ωB97M-V/SMD//B3LYP-D4 predicts that the aqueous cleavage of the In-As bond of In(OH)2(H2O)-AsH2 (a cluster model of InAs) by water (4 further explicit waters, in pure water, hydrolysis) (remark: this method missed its lab check; the metal has fewer neighbors than in many solids, so may react far more easily than its film; the metal may hold too few waters; ωB97M-V's barriers on metals are below measured ones) has a gas-phase electronic part of the Gibbs energy barrier at 25 °C of 163.5 kJ/mol, a continuum solvation part of the Gibbs energy barrier at 25 °C of -49.7 kJ/mol, a zero-point part of the Gibbs energy barrier at 25 °C of -15.0 kJ/mol, a thermal enthalpy part of the Gibbs energy barrier at 25 °C of -1.7 kJ/mol and an entropic (-TΔS) part of the Gibbs energy barrier at 25 °C of 4.3 kJ/mol.

ωB97M-V/SMD//B3LYP-D4 predicts that the aqueous cleavage of the Hf-O bond of Hf(OH)3-OY(OH)2(H2O) (a cluster model of doped or mixed HfO2) by F⁻ (3 further explicit waters, etchant at 1 mol/L, a path on which the metal first binds the new group) (remark: this method missed its lab check; the metal has fewer neighbors than in many solids, so may react far more easily than its film; the metal may hold too few waters; ωB97M-V's barriers on metals are below measured ones; forms with a further bridge, which can be much lower, were left out) has a gas-phase electronic part of the Gibbs energy barrier at 25 °C of 90.4 kJ/mol, a continuum solvation part of the Gibbs energy barrier at 25 °C of -20.8 kJ/mol, a zero-point part of the Gibbs energy barrier at 25 °C of -11.2 kJ/mol, a thermal enthalpy part of the Gibbs energy barrier at 25 °C of 3.3 kJ/mol and an entropic (-TΔS) part of the Gibbs energy barrier at 25 °C of -8.8 kJ/mol.

ωB97M-V/SMD//B3LYP-D4 predicts that the aqueous oxidation of the Si-H bond of SiH2(GeH3)-H (a cluster model of SiGe) by peracetic acid with HF (3 further explicit waters, etchant at 1 mol/L, its parts already together, multistep oxidation) (remark: this method missed its lab check) has a gas-phase electronic part of the Gibbs energy barrier at 25 °C of 115.3 kJ/mol, a continuum solvation part of the Gibbs energy barrier at 25 °C of -22.1 kJ/mol, a zero-point part of the Gibbs energy barrier at 25 °C of -0.6 kJ/mol, a thermal enthalpy part of the Gibbs energy barrier at 25 °C of 1.3 kJ/mol and an entropic (-TΔS) part of the Gibbs energy barrier at 25 °C of 45.8 kJ/mol.

ωB97M-V/SMD//B3LYP-D4 gives OH⁻-induced splitting of Ge(OH)3-OGe(OH)3 (GeO2 model cluster) at its Ge–O bond under aqueous conditions (1 further explicit water, etchant at 1 mol/L, associative path) (remark: this method missed its lab check; with so few waters the barrier may be far off) a gas-phase electronic part of the Gibbs energy barrier at 25 °C of 56.3 kJ/mol, a continuum solvation part of the Gibbs energy barrier at 25 °C of -12.9 kJ/mol, a zero-point part of the Gibbs energy barrier at 25 °C of -3.8 kJ/mol, a thermal enthalpy part of the Gibbs energy barrier at 25 °C of -0.3 kJ/mol and an entropic (-TΔS) part of the Gibbs energy barrier at 25 °C of -2.2 kJ/mol.

ωB97M-V/SMD//B3LYP-D4 predicts that the aqueous cleavage of the Ge-O bond of GeH(SiH3)2-OH (a cluster model of SiGe) by HF (3 further explicit waters, etchant at 1 mol/L, associative path) (remark: this method missed its lab check) has a gas-phase electronic part of the Gibbs energy barrier at 25 °C of 32.2 kJ/mol, a continuum solvation part of the Gibbs energy barrier at 25 °C of -23.4 kJ/mol, a zero-point part of the Gibbs energy barrier at 25 °C of 0.3 kJ/mol, a thermal enthalpy part of the Gibbs energy barrier at 25 °C of -1.7 kJ/mol and an entropic (-TΔS) part of the Gibbs energy barrier at 25 °C of 54.4 kJ/mol.

ωB97M-V/SMD//B3LYP-D4 gives the aqueous cleavage of the B-O bond of BF2-OSi(OH)3 (a cluster model of borosilicate glass) by OH⁻ with N(CH3)4⁺ (3 further explicit waters, etchant at 1 mol/L, its parts already together, associative path) (remark: this method missed its lab check) a gas-phase electronic part of the Gibbs energy barrier at 25 °C of 219.8 kJ/mol, a continuum solvation part of the Gibbs energy barrier at 25 °C of -105.1 kJ/mol, a zero-point part of the Gibbs energy barrier at 25 °C of -17.8 kJ/mol, a thermal enthalpy part of the Gibbs energy barrier at 25 °C of -4.9 kJ/mol and an entropic (-TΔS) part of the Gibbs energy barrier at 25 °C of 9.9 kJ/mol.

ωB97M-V/SMD//B3LYP-D4 gives Si–H bond cleavage in Si(SiH3)3-H (Si cluster model) by H2O in aqueous solution (2 further explicit waters, in pure water, direct path with no adduct) (remark: this method missed its lab check) a gas-phase electronic part of the Gibbs energy barrier at 25 °C of 122.4 kJ/mol, a continuum solvation part of the Gibbs energy barrier at 25 °C of -8.6 kJ/mol, a zero-point part of the Gibbs energy barrier at 25 °C of -3.9 kJ/mol, a thermal enthalpy part of the Gibbs energy barrier at 25 °C of -5.2 kJ/mol and an entropic (-TΔS) part of the Gibbs energy barrier at 25 °C of 53.2 kJ/mol.

ωB97M-V/SMD//B3LYP-D4 predicts that the solution-phase oxidation by HO2⁻ of the Si–Si linkage in SiH(SiH3)F–SiH3 (a cluster mimicking silicon, with water as solvent) (3 further explicit waters, etchant at 1 mol/L, multistep oxidation) (remark: this method missed its lab check; another of the molecules may react from a side branch more easily) has a gas-phase electronic part of the Gibbs energy barrier at 25 °C of 14.7 kJ/mol, a continuum solvation part of the Gibbs energy barrier at 25 °C of 20.1 kJ/mol, a zero-point part of the Gibbs energy barrier at 25 °C of -5.0 kJ/mol, a thermal enthalpy part of the Gibbs energy barrier at 25 °C of -2.0 kJ/mol and an entropic (-TΔS) part of the Gibbs energy barrier at 25 °C of 5.0 kJ/mol.